Computed values

DFT-HSE06 gives AgVOF4 (P21/c) a calculated E_gap of 3.29 eV.

DFT-r2SCAN gives NaSc3B4Sb2 (P-3m1) an atomic volume of 15.3 A^3/atom.

DFT-r2SCAN gives Sc3TiC2 (P-4m2) a magnetic moment per atom of 0.00 μB/atom.

r²SCAN+rVV10 predicts that F16 O16 P8 Ru1 Tl7 (C2/m) (remark: the magnetic order is undecided) has a magnetic moment per atom of 0.06 μB/atom.